| compound | symmetry | system | theory | result |
|---|---|---|---|---|
| Cu3Ga | Pm-3m | (221) surface | r2SCAN | WF 4.62 eV |
| In$_2$ZrS$_5$ (indium zirconium sulfide) | P$\bar{3}$m1 | - | HSE06 | limited density-of-states mass m$_d$ for electrons with the HSE06 hybrid functional 0.65 m_0 |